| Formula | Symmetry | Theory | Result |
|---|---|---|---|
| Lu-Cu-Sn compound LuCuSn | P6₃/mmc | r2SCAN | bare conduction-electron plasma energy Ep 3.69 eV; unscreened plasma energy (minimum over polarisation directions) 2.58 eV; lowest volume plasmon energy Ep 14.29 eV; localized surface plasmon resonance quality factor −ε1/ε2 at 633 nm 0.31; total solar absorptance of an opaque surface 45 %; visible light transmission (VLT) through a 10 nm film 35 % |
| Pr₂Pt₃Si₅ (praseodymium platinum silicide) | Ibam | r2SCAN | bare conduction-electron plasma energy Ep 3.12 eV; unscreened plasma energy (minimum over polarisation directions) 2.35 eV; lowest volume plasmon energy Ep 17.15 eV; total solar absorptance of an opaque surface 47 %; visible light transmission (VLT) through a 10 nm film 27 %; hyperbolic window width 0.00 eV |
| La4Zn3Sn | R-3m | r2SCAN | bare conduction-electron plasma energy Ep 2.95 eV; unscreened plasma energy (minimum over polarisation directions) 2.52 eV; lowest volume plasmon energy Ep 11.86 eV; localized surface plasmon resonance quality factor −ε1/ε2 at 633 nm 0.14; total solar absorptance of an opaque surface 41 %; visible light transmission (VLT) through a 10 nm film 23 % |
| Nb-Fe-Ga compound NbFe₄Ga | F-43m | r2SCAN | bare conduction-electron plasma energy Ep 2.85 eV; lowest volume plasmon energy Ep 16.80 eV; total solar absorptance of an opaque surface 40 %; visible light transmission (VLT) through a 10 nm film 18 %; interband ε2 averaged over 800–2500 nm 46 |
| Ca-Pd-Zn-In compound CaPd₄Zn₂In | R-3m | r2SCAN | bare conduction-electron plasma energy Ep 6.16 eV; unscreened plasma energy (minimum over polarisation directions) 5.38 eV; lowest volume plasmon energy Ep 11.17 eV; localized surface plasmon resonance quality factor −ε1/ε2 at 633 nm 0.73; total solar absorptance of an opaque surface 33 %; visible light transmission (VLT) through a 10 nm film 43 % |
| Sc-Mg-Pd-In compound ScMgPdIn | F-43m | r2SCAN | bare conduction-electron plasma energy Ep 5.44 eV; lowest volume plasmon energy Ep 12.33 eV; localized surface plasmon resonance quality factor −ε1/ε2 at 633 nm 0.56; total solar absorptance of an opaque surface 40 %; visible light transmission (VLT) through a 10 nm film 53 %; interband ε2 averaged over 800–2500 nm 29 |
| YScGa6 | P-6m2 | r2SCAN | bare conduction-electron plasma energy Ep 4.55 eV; unscreened plasma energy (minimum over polarisation directions) 3.69 eV; lowest volume plasmon energy Ep 14.33 eV; localized surface plasmon resonance quality factor −ε1/ε2 at 633 nm 0.04; total solar absorptance of an opaque surface 34 %; visible light transmission (VLT) through a 10 nm film 11 % |
| C1 Co2 Nd2 Si1 | Immm | r2SCAN | bare conduction-electron plasma energy Ep 1.81 eV; lowest volume plasmon energy Ep 14.76 eV; total solar absorptance of an opaque surface 48 %; visible light transmission (VLT) through a 10 nm film 30 %; interband ε2 averaged over 800–2500 nm 36 |
| Cu-Au-Al compound Cu₇Au₃Al₄ | C2/m | r2SCAN | bare conduction-electron plasma energy Ep 6.97 eV; unscreened plasma energy (minimum over polarisation directions) 6.44 eV; lowest volume plasmon energy Ep 14.69 eV; localized surface plasmon resonance quality factor −ε1/ε2 at 633 nm 0.64; total solar absorptance of an opaque surface 28 %; visible light transmission (VLT) through a 10 nm film 36 % |
| G-phase Nb₆Ni₁₆Ge₇ | - | r2SCAN | bare conduction-electron plasma energy Ep 1.80 eV; lowest volume plasmon energy Ep 19.61 eV; localized surface plasmon resonance quality factor −ε1/ε2 at 633 nm 0.03; total solar absorptance of an opaque surface 41 %; visible light transmission (VLT) through a 10 nm film 19 %; interband ε2 averaged over 800–2500 nm 45 |
| Pd₃CuSb (palladium copper antimonide) | P2₁/m | r2SCAN | bare conduction-electron plasma energy Ep 4.38 eV; unscreened plasma energy (minimum over polarisation directions) 3.75 eV; lowest volume plasmon energy Ep 13.57 eV; localized surface plasmon resonance quality factor −ε1/ε2 at 633 nm 0.36; total solar absorptance of an opaque surface 38 %; visible light transmission (VLT) through a 10 nm film 28 % |
| Ba₂Ga₃Al₄Si (barium gallium aluminum silicide) | P-4m2 | r2SCAN | bare conduction-electron plasma energy Ep 4.61 eV; unscreened plasma energy (minimum over polarisation directions) 1.67 eV; lowest volume plasmon energy Ep 12.19 eV; total solar absorptance of an opaque surface 40 %; visible light transmission (VLT) through a 10 nm film 14 %; hyperbolic window width 0.20 eV |
| Sc2ON | C2/c | r2SCAN | bare conduction-electron plasma energy Ep 5.46 eV; unscreened plasma energy (minimum over polarisation directions) 4.91 eV; lowest volume plasmon energy Ep 2.60 eV; transparency bandwidth above the plasmon resonance 1.15 eV; localized surface plasmon resonance quality factor −ε1/ε2 at 633 nm 4.1; total solar absorptance of an opaque surface 28 % |
| europium monosilicide | Cmcm | r2SCAN | bare conduction-electron plasma energy Ep 2.39 eV; unscreened plasma energy (minimum over polarisation directions) 1.66 eV; lowest volume plasmon energy Ep 13.08 eV; total solar absorptance of an opaque surface 61 %; visible light transmission (VLT) through a 10 nm film 36 %; hyperbolic window width 0.00 eV |
| Sr-Au-Sn compound Sr₂Au₅Sn₂ | C2/m | r2SCAN | bare conduction-electron plasma energy Ep 3.53 eV; unscreened plasma energy (minimum over polarisation directions) 3.31 eV; lowest volume plasmon energy Ep 10.00 eV; localized surface plasmon resonance quality factor −ε1/ε2 at 633 nm 0.43; total solar absorptance of an opaque surface 38 %; visible light transmission (VLT) through a 10 nm film 30 % |
| La5Pt4Au | Immm | r2SCAN | bare conduction-electron plasma energy Ep 4.55 eV; unscreened plasma energy (minimum over polarisation directions) 4.34 eV; lowest volume plasmon energy Ep 2.53 eV; transparency bandwidth above the plasmon resonance 0.00 eV; localized surface plasmon resonance quality factor −ε1/ε2 at 633 nm 1.1; total solar absorptance of an opaque surface 40 % |